{"formula": "Cs2Rb2SeS3", "sg": "Pmm2", "xc": "HSE", "calculated lowest direct bandgap [eV]": 2.55}
{"formula": "Rb2CuInBr6 (rubidium copper indium bromide)", "sg": "R3", "xc": "HSEsol", "calculated lowest direct bandgap [eV]": 2.24, "D_calc [g cm⁻³]": 4.30, "decomposition energy (negative if stable) [meV/atom]": 29}